Simulation summary

With PBE, we obtain for AlScLa2O6 (space group P4/mmm) a calculated density of 6.056 g/cc, an average nearest-neighbor distance ⟨dNN⟩ of 2.087 angstrom, a cell length a of 5.539 angstrom, a unit cell dimension c of 3.984 angstrom and an average distance from the La site to its 12 nearest neighbors of 2.786 angstrom.